[vdW-DF-cx] monoclinic S1 Se1 Ta1 in Pm (remark: doubtful: the cells may differ in a second way, such as a distortion that only some of them made, so their differences needn't come from the stated change): density of states within about 0.4 eV of the Fermi level = 0.525 states/eV per atom